DFT results

Calculations on a lattice Si atom given an initial recoil energy in silicon (Si) in Fd-3m, No. 227 (bonded to 4 Si, 144-atom cell at 0 K, kicked along [-0.46 -1 -0.53], 60° from pointing at a bonded neighbour, on a line that passes 0.8 Å from the Si atom 4.4 Å ahead, one trajectory after a recoil of 13.1 eV) with r2SCAN molecular dynamics yield a PKA displacement at t = 37.62 fs of 2.76 Å and a PKA displacement at t = 55.17 fs of 3.30 Å.

With r2SCAN molecular dynamics, we obtain for a lattice O atom given an initial recoil energy in hafnium dioxide (HfO2) (monoclinic baddeleyite structure, axes a < b < c, β = 99°, bonded to 4 Hf, 192-atom cell at 0 K, kicked about 3° off [010], 48° from pointing at a bonded neighbour, on a line that passes 0.4 Å from the O atom 2.7 Å ahead, one trajectory after a recoil of 24.8 eV) (remark: may be off, as a trajectory didn't conserve energy well) a PKA displacement at t = 2.6 fs of 0.45 Å, a PKA displacement at t = 3.91 fs of 0.66 Å, a PKA displacement at t = 5.92 fs of 0.97 Å, a PKA displacement at t = 8.84 fs of 1.36 Å, a PKA displacement at t = 12.27 fs of 1.74 Å and a PKA displacement at t = 18.71 fs of 2.29 Å.